Formula  Space group  Theory  Remark  Energy difference ΔE with respect to the I4/m ordered configuration [meV atom⁻¹]
Sr2HfZrO6  P4/mbm, #127  vdW-DF-cx  doubtful: it includes the strain energy of another functional's geometry  0.113